DFT results

Within PBE, a neutral Mo-on-P antisite in NiMoP2 (P63/mmc) (32-atom cell, from the pure elements) is found to have an E_f of 3.73 eV.
Gallium at the zinc position (Ga_Zn) (6-fold site) in Zn2Ag (P63/mmc) (12.5% Ga-doped) was studied in LDA (remark: doubtful: the k-mesh, or the interpolation on it, may be too coarse), where its near-Fermi-level density of states (DOS, window half-width ≈ 0.4 eV) equals 0.188 states/eV per atom.
C substituting for N in wurtzite InN (P63mc) (1 in 18) was studied in HSE03 (remark: doubtful: the k-mesh, or the interpolation on it, may be too coarse), where its net spin magnetic moment per cell equals 3 μ_B and its max. atomic spin moment ms equals 0.363 μ_B.
The (11-20) surface plane of TiP-type HfP (3.6-Å-thick slab) was studied in PBEsol, where its E_vac − EF equals 4.63 eV.